## Cd8HgMg7Te4Se12 [#1]
HSEsol results
computed band gap: 1.99 eV